Calculated properties

We ran r²SCAN on Ba2Zr2N5 in P4/mmm and found that its D(E) averaged from about 0.2 eV below to about 0.2 eV above E_F is 0.621 states/eV per atom.
When WMo2Te6 in C2/m is calculated with HSE (remark: doubtful: the average over energy may be far from the value at the Fermi level itself, and can even change the other way), the D(E) averaged from about 0.2 eV below to about 0.2 eV above E_F is 0.417 states/eV per atom.
When AuZn2 in Immm is calculated with optB88-vdW (remark: doubtful: it relaxed to a cell whose proportions differ from the given one's by over 8%), the D(E) averaged from about 0.2 eV below to about 0.2 eV above E_F is 0.252 states/eV per atom, the average band velocity magnitude at E_F is 12.32 10⁵ m/s, the polycrystalline shear modulus in the Voigt-Reuss-Hill approximation is 26.29 GPa, the VRH-averaged elastic modulus E is 73.61 GPa, the isotropic Poisson ratio (VRH) is 0.400 and the longitudinal sound velocity v_l (polycrystalline) is 3.636 km s⁻¹.
We ran PET-OMat-S (machine-learned potential) on Ta2NbN3 in P-6 and found that its polycrystalline shear modulus in the Voigt-Reuss-Hill approximation is 174.6 GPa, its VRH-averaged elastic modulus E is 438.4 GPa, its c11 is 501.6 GPa, its c12 is 214.2 GPa, its c13 is 160.2 GPa and its c33 is 622.6 GPa.
When PtRhNiAl3 in I4/mmm is calculated with r2SCAN+SOC, the volume is 13.1 Å3/atom.
When Ru7Ga3 in C2/m is calculated with r²SCAN, the D(E) averaged from about 0.2 eV below to about 0.2 eV above E_F is 0.749 states/eV per atom, the polycrystalline shear modulus in the Voigt-Reuss-Hill approximation is 87.48 GPa, the VRH-averaged elastic modulus E is 235.4 GPa, the isotropic Poisson ratio (VRH) is 0.345, the longitudinal sound velocity v_l (polycrystalline) is 5.779 km s⁻¹ and the v_t (polycrystal) is 2.809 km s⁻¹.
We ran r²SCAN on Mn5FeCo4 in P4/mmm (remark: doubtful) and found that its total magnetic moment per atom is 1.92 Bohr magnetons per atom.
We ran r2SCAN+D3(BJ) on In3GaAs4 in I4/mmm and found that its D(E) averaged from about 0.2 eV below to about 0.2 eV above E_F is 0.537 states/eV per atom.
We ran GGA-PBEsol on Y2FeC2 in C2/m ((001) in-plane biaxial strain of -1.5%) and found that its length of lattice vector a is 10.60 Å, its cell length b is 4.896 Å, its unit-cell edge length c is 6.668 Å, its ρ is 5.793 g/cm3, its ⟨d_NN⟩ is 2.063 Å and its d_min(C–first shell) is 1.843 Å.
When HfTiCoIn in P4mm (-2% uniaxial strain along [110]) is calculated with SevenNet-l3i5 (machine-learned potential), the volume is 17.6 Å3/atom.
When HfTiPt2S8 in P2/m is calculated with HSE06+D3(BJ) (remark: doubtful: it includes the strain energy of another functional's geometry), the enthalpy of formation is -1.02 eV atom⁻¹.
We ran GGA-PBEsol on Co3Ni3Cu2 in Pmn2_1 (shear strain of +1.5% between the [010] and [100] directions) and found that its D(E) averaged from about 0.4 eV below to about 0.4 eV above E_F is 1.148 states/eV per atom, its spin polarisation of the electronic states near the Fermi level is -65.33 %, its largest on-site spin moment is 1.647 μB, its energy difference ΔE with respect to the unstrained lattice is 0.571 meV per atom and its τ_shear is 1.149 GPa.
We ran RPA@r2SCAN on PtAg3 in Pm-3m and found that its structural energy difference relative to the I4/mmm form is -6.89 meV per atom.
We ran GGA-PBEsol on AgAlO2 in R3m and found that its enthalpy of formation is -1.60 eV atom⁻¹.
We ran r2SCAN+D3(BJ) on VReSe4 in Cm and found that its volume is 20.2 Å3/atom.
We ran optPBE-vdW on ZnAlSbSe in R3m (remark: without LO-TO splitting) and found that its highest Γ-point phonon frequency is 332 1/cm.